Computed values

crystal & symmetry & case & functional & remark & result \\
\hline
HfO2 (polar orthorhombic, No. 29) doped with Al and V on 3.12% and 3.12% of the cation sites respectively & - & fully relaxed (zero stress), one Hf30AlVO64 SQS realization, single ferroelectric domain, Voigt axes 1 ∥ long lattice vector and 3 ∥ P counted from fluorite & hybrid DFT (HSE06) & not checked against measurements & elastic stiffness C11 281 GPa; elastic stiffness C22 395 GPa; elastic stiffness C33 395 GPa; elastic stiffness C23 126 GPa; elastic stiffness C13 76 GPa; elastic stiffness C12 111 GPa \\
reaction cod* + O* → cyclo[CCH2CH2CHCHCH2CH2CH]* + OH* on Ru(0001) & - & cod: 1,5-cyclooctadiene & harmonic transition-state theory on RPBE//rev-vdW-DF2 & - & log10 of the forward rate constant in site⁻¹ s⁻¹ at 200 °C and unit coverages 0.7; log10 of the forward rate constant in site⁻¹ s⁻¹ at 300 °C and unit coverages 2.9; log10 of the forward rate constant in site⁻¹ s⁻¹ at 400 °C and unit coverages 4.5; log10 of the reverse rate constant in s⁻¹ at 300 °C, per site at unit coverages 5.2 \\
bcc Fe & Im-3m & point defect In_{Fe} & RPBE & this method missed its lab check & principal value of the isotropic elastic dipole tensor, P (positive = expansive) 13.3 eV \\
bare TiN(100) & - & reaction SiMe2(NMe2)2 → SiMe2(NMe2)* + NMe2* (dissociative adsorption), 1.16 nm² cell & rev-vdW-DF2//r²SCAN+rVV10 & not checked against measurements; its electronic state is in doubt & adsorption energy before reaction (negative if bound) -1.17 eV \\
amorphous InGaZnO4 with a low mass density of 5.53 g cm⁻³ & - & In atom (with a share of the trapped electrons; neighbours O at 2.12, 2.21, 2.24 and 2.42 Å; nearest metal In at 2.77 Å; 4.03 Å from the defect) at interstitial H (charge -1; as a hydroxyl; nearest metals Zn at 2.4 Å, Zn at 2.4 Å, Ga at 2.5 Å, In at 2.9 Å and Ga at 2.9 Å) & HSE06 on r²SCAN geometries & such values missed their lab check, which had only other elements; a learned potential made the glass; metals trap two of the electrons, and in HSE06 such forms are almost never as stable as charge +1; includes a lasting rearrangement of the glass & QCC C_Q for In-115 -363 MHz; quadrupolar asymmetry parameter η_Q 0.14 \\
RhAl & Pm-3m & random substitution of aluminum by rhodium, Al-site fraction 6%, overall site fraction 2.8/100 & r²SCAN on PBEsol geometries & - & electronic density of states at the Fermi energy, N(E_F) 0.29 states/(eV atom) \\
C6* (chain) → CCCC* + C2* on Ir(111) & - & chain-C6: a chain of bare carbon atoms & harmonic transition-state theory on optB88-vdW//rev-vdW-DF2 & the same calculation in rev-vdW-DF2 missed its lab check on barriers & log10 k_fwd (s⁻¹) at 200 °C -10.1; log10 k_fwd (s⁻¹) at 300 °C -6.2; log10 k_fwd (s⁻¹) at 400 °C -3.3; log10 of the reverse rate constant in s⁻¹ at 300 °C, per site at unit coverages 2.5 \\
Cu2O & Pn-3m & Sb on Cu's site, with chemical potentials relative to the elements of 0 eV for Sb and 0 eV for Cu & r²SCAN with HSE06 band edges & not converged with the cell's size; not checked against measurements & formation energy in the +2 charge state with the Fermi level at the valence band maximum -0.36 eV; formation energy in the +1 charge state with the Fermi level at the valence band maximum 0.19 eV; formation energy in the 0 charge state with the Fermi level at the valence band maximum 1.24 eV; formation energy in the -1 charge state with the Fermi level at the valence band maximum 2.99 eV; formation energy in the -2 charge state with the Fermi level at the valence band maximum 4.92 eV; formation energy for E_F in the middle of the band gap 1.21 eV \\
reaction Zn(N(CH3)2)(C2H5)* → Zn(N(CH3)2)* + C2H5* on Mo(110) & - & - & rev-vdW-DF2 & this method missed its lab check & activation energy from the adsorbed reactant 0.31 eV; energy of the activated complex relative to the reactant in the gas phase -2.36 eV \\
the gas-phase dissociative ionization e⁻ + Ru(CO)3(PF3) → Ru(CO)2(PF3) + CO⁺ + 2 e⁻ & - & - & r²SCAN-D4//ωB97X-D3(BJ) & not checked against measurements & thermodynamic threshold (T = 0 K) 15.77 eV \\
amorphous SiO2 with a free OH density of 1.4 nm⁻² & - & etch step (*O)2SiF2 + Cl2(g) → (*O)SiClF2 + *OCl (Cl2 breaking the Si-O back bond; once the site has reacted with 1 HF), fourfold-coordinated Si, initially 1.58/1.58 Å from its F neighbors and 1.59/1.60 Å from its O neighbors, 1.59 Å bond dissociates, 1.45 nm² simulation cell & HSE06-D3(BJ)//r²SCAN+rVV10 with a ωB97M-V cluster correction & r2SCAN+rVV10 missed its lab check on barriers; a lower path may exist; one patch of a glass that a learned potential made; one site of one small amorphous model; the surface is metastable, as it has a lower form & ΔE‡ relative to the adsorbed reactants 3.65 eV; transition-state energy relative to the separated reactants 3.26 eV; backward activation energy E_a,b 2.05 eV; overall energy barrier (largest rise from any state to a later one) 3.65 eV \\
gas-phase reaction RuO4 + Si(OH)(CH3)(OSiH3)2 → RuO3(OSi(CH3)(OSiH3)2)(OH) & - & second reactant: a molecular model of a silanol beside a methyl; surface modeled: a low-k organosilicate & PW6B95-D3(BJ)//ωB97X-D3(BJ) & not checked against measurements; a species has a lower, rearranged form & reaction enthalpy ΔH_r (298 K) 87.2 kJ/mol \\
V_O in a-Ga-Zn-O (Ga:Zn = 1:5) & - & structure 4, 150 atoms per cell & r²SCAN + transition-state theory & a learned potential made the glass; not checked against measurements & log10 of the defect diffusion coefficient in cm²/s for charge state +2 at 100 °C -17.9; log10 of the defect diffusion coefficient in cm²/s for charge state +2 at 200 °C -14.3; log10 of the defect diffusion coefficient in cm²/s for charge state +2 at 300 °C -12.0; log10 of the defect diffusion coefficient in cm²/s for charge state +2 at 400 °C -10.4 \\
amorphous gallium-zinc oxide (5:1 Ga:Zn) & - & O atom (neighbours Ga at 1.78 Å (which has 3 O), Ga at 1.90 Å (5 O), Ga at 2.00 Å (5 O); 3.18 Å from the defect) at an O vacancy (charge +1; the missing O was bonded to 2 Ga and 1 Zn; nearest metals Ga at 1.9 Å, Ga at 1.9 Å, Zn at 2.6 Å, Ga at 3.1 Å and Ga at 3.3 Å) & DFT (r2SCAN) & not checked against measurements; a learned potential made the glass; this form is never the stable one in HSE06 & ¹⁷O isotropic hfcc -27.3 MHz; smallest-magnitude principal value of the ¹⁷O hyperfine tensor -14.1 MHz; principal ¹⁷O hyperfine coupling constant of intermediate magnitude -14.6 MHz; ¹⁷O hyperfine principal value (largest in magnitude) -53.2 MHz \\
L12 Al3Sc & - & point defect Hf_{Al} & RPBE & not checked against measurements & defect relaxation volume 12.7 Å^3; minimum dE_f/dε over defect orientations for biaxial tensile strain in the (001) plane -115 meV/%; (dE_f/dε_∥)_max over orientations, (001) biaxial strain, tension positive -80 meV/%; dE_f/dε for uniaxial stress ∥ [100] (ε > 0 in tension, min. over orientations) -62 meV/%; highest slope of formation energy vs. tensile strain among defect orientations, uniaxial stress along [100] -33 meV/% \\
β-phase ZrF4(-111) & - & reaction Zr(hfac)* + F* + Hhfac(g) → Zr(hfac)2* + HF(g) at a top Zr atom (originally bonded to 6 F), cell area 1.80 nm² & r²SCAN+rVV10 & not checked against measurements & reaction energy of the ligand's uptake 0.12 eV \\